First-principles data

Formula, Symmetry, Case, Method, Remark, Result
Ba₂Pd₄As₃Bi, "C222, no. 21", "point defect Ag_Pd (site 2 of 3), substitution level 1/12", r2SCAN+SOC, -, density of states N(E) averaged over approximately EF ± 0.4 eV 0.491 states/eV per atom
LaNiO3, R-3c, -, DFT (r2SCAN), -, density of states N(E) averaged over approximately EF ± 0.4 eV 0.120 states/eV per atom; electron spin polarization in an energy window around EF 89.58 %; largest on-site spin moment 0.996 μ_B
Mg2Au, Pnma, "neutral Au-on-Mg antisite (site 1 of 2), 24-atom cell", DFT (r2SCAN), -, density of states N(E) averaged over approximately EF ± 0.4 eV 0.298 states/eV per atom
Ga₅RuSc, "P4/mmm, no. 123", "point defect V_Sc⁰, 28-atom supercell", DFT (r2SCAN), -, density of states N(E) averaged over approximately EF ± 0.4 eV 0.385 states/eV per atom
TaMn2Si, Fm-3m, "neutral Si vacancy, 32-atom cell", DFT (r2SCAN), -, density of states N(E) averaged over approximately EF ± 0.4 eV 0.450 states/eV per atom; electron spin polarization in an energy window around EF -82.94 %; net spin magnetization integrated over the cell 12 μ_B; largest on-site spin moment 1.829 μ_B
V₃C, "Cmcm, no. 63", "point defect S_C, substitution level 1/6", r2SCAN+rVV10, -, density of states N(E) averaged over approximately EF ± 0.4 eV 0.501 states/eV per atom
Zr₂HfO, "Pnna, no. 52", "point defect V_Hf⁰, 32-atom supercell", DFT-LDA, -, density of states N(E) averaged over approximately EF ± 0.4 eV 0.660 states/eV per atom
GaB₄P₅, "R3m, no. 160", "point defect Sn_Ga, substitution level 1/4", DFT (PBEsol), -, density of states N(E) averaged over approximately EF ± 0.4 eV 0.166 states/eV per atom
AlZn₃Ca, "I4mm, no. 107", "point defect Ni_Zn (4-fold site), substitution level 1/15", HSEsol, -, density of states N(E) averaged over approximately EF ± 0.4 eV 0.339 states/eV per atom
GaPt₆Y, "P4/mmm, no. 123", "point defect Sn_Ga, substitution level 1/4", DFT (PBEsol), -, density of states N(E) averaged over approximately EF ± 0.4 eV 0.572 states/eV per atom
Sr3PdP4, Immm, "Na substituting for Sr (8-fold site), 1 in 12", optB88-vdW, -, density of states N(E) averaged over approximately EF ± 0.4 eV 0.311 states/eV per atom
CdSn2As2, R-3m, "Mg substituting for Cd, 25% Mg", TPSS, -, density of states N(E) averaged over approximately EF ± 0.4 eV 0.280 states/eV per atom
Ni₂CoV₃Si₃, "P3m1, no. 156", "point defect Ga_Si (site 2 of 3), substitution level 1/12", DFT (PBEsol), -, density of states N(E) averaged over approximately EF ± 0.4 eV 0.792 states/eV per atom; electron spin polarization in an energy window around EF -3.25 %; net spin magnetization integrated over the cell 1.311 μ_B; largest on-site spin moment 0.550 μ_B
L12 Al₃Ti, "Pm3̄m, no. 221", -, TM, -, density of states N(E) averaged over approximately EF ± 0.4 eV 0.532 states/eV per atom
Nb₃HfC₄, "Cmmm, no. 65", -, SG4, -, density of states N(E) averaged over approximately EF ± 0.4 eV 0.336 states/eV per atom
L12 Fe₃Ge, -, "point defect Re_Fe, substitution level 1/24", optB86b-vdW, -, density of states N(E) averaged over approximately EF ± 0.4 eV 0.892 states/eV per atom; electron spin polarization in an energy window around EF -48.47 %; net spin magnetization integrated over the cell 51.75 μ_B; largest on-site spin moment 2.343 μ_B
Pt, "Fm3̄m, no. 225", "point defect Sb_Pt, substitution level 1/27", DFT (r2SCAN), -, density of states N(E) averaged over approximately EF ± 0.4 eV 1.302 states/eV per atom
Al₂BaGe₂, "I4/mmm, no. 139", "point defect Ga_Ge, substitution level 1/10", DFT (r2SCAN), -, density of states N(E) averaged over approximately EF ± 0.4 eV 0.255 states/eV per atom
Al₈Fe₄Zr, "I4/mmm, no. 139", "point defect Zr_Fe⁰, 26-atom supercell", HISS, -, density of states N(E) averaged over approximately EF ± 0.4 eV 0.292 states/eV per atom; electron spin polarization in an energy window around EF -10.85 %; net spin magnetization integrated over the cell 12.85 μ_B; largest on-site spin moment 2.468 μ_B
TaMgSrBaO₆, "F4̄3m, no. 216", "point defect Mg_Sr⁰, 40-atom supercell", TM, -, density of states N(E) averaged over approximately EF ± 0.4 eV 0.694 states/eV per atom
Al₂RhRu₃Ti₂, "Pmm2, no. 25", "point defect W_Ru (next to 2 Al, 2 Rh, 4 Ru and 6 Ti), substitution level 1/12", DFT (r2SCAN), -, density of states N(E) averaged over approximately EF ± 0.4 eV 0.483 states/eV per atom
A15 Mo₃Ge, -, "point defect In_Mo, substitution level 1/24", SG4, -, density of states N(E) averaged over approximately EF ± 0.4 eV 0.542 states/eV per atom
SnY₈Sb₃Te₄, "R3̄m, no. 166", "point defect Lu_Y (next to 2 Sb, 1 Sn and 3 Te), 6.25% Lu doping", hybrid DFT (HSE06), -, density of states N(E) averaged over approximately EF ± 0.4 eV 0.283 states/eV per atom
ordered YAs₀.₇₅Sb₀.₂₅, "Cmmm, no. 65", "point defect V_Y⁰ (next to 4 As and 2 Sb), 32-atom supercell", optB88-vdW, -, density of states N(E) averaged over approximately EF ± 0.4 eV 0.296 states/eV per atom
AuBaGe, "P6₃/mmc, no. 194", "point defect Rb_Ba, 25% Rb doping", r2SCAN+SOC, -, density of states N(E) averaged over approximately EF ± 0.4 eV 0.679 states/eV per atom
BiZr₄Y₄Sb₃, "Amm2, no. 38", -, DFT (PBEsol), -, density of states N(E) averaged over approximately EF ± 0.4 eV 0.889 states/eV per atom; mixing energy relative to YZrSb and YZrBi in the I4/mmm structure 1.231 meV per atom
Sn₂InPt₉, "P4/mmm, no. 123", -, DFT (r2SCAN), -, density of states N(E) averaged over approximately EF ± 0.4 eV 0.439 states/eV per atom
Nb₂PdS₄Se₂, "C2/m, no. 12", "point defect Au_Pd, substitution level 1/5", HSE06+D3(BJ), -, density of states N(E) averaged over approximately EF ± 0.4 eV 0.134 states/eV per atom
Pd₇Te, "Fm3̄m, no. 225", "point defect Pd_Te⁰, 32-atom supercell", SG4, -, density of states N(E) averaged over approximately EF ± 0.4 eV 1.362 states/eV per atom
MoVTa₄C₄, "P1̄, no. 2", "point defect Zr_Ta (site 2 of 2), substitution level 1/12", BLYP, -, density of states N(E) averaged over approximately EF ± 0.4 eV 0.559 states/eV per atom
FeHfBa₂O₆, "Fm3̄m, no. 225", "point defect V_O⁰, 30-atom supercell", DFT (PBEsol), "doubtful: the cells may be in different spin or electronic states, so their differences needn't come from the stated change", density of states N(E) averaged over approximately EF ± 0.4 eV 0.337 states/eV per atom; electron spin polarization in an energy window around EF -39.88 %; net spin magnetization integrated over the cell 11.53 μ_B; largest on-site spin moment 3.278 μ_B
Ni₄Pd₂PtFe, "Pmmm, no. 47", "point defect Fe_Pt⁰, 32-atom supercell", TM, -, density of states N(E) averaged over approximately EF ± 0.4 eV 0.982 states/eV per atom; electron spin polarization in an energy window around EF -54.43 %; net spin magnetization integrated over the cell 30.13 μ_B; largest on-site spin moment 3.102 μ_B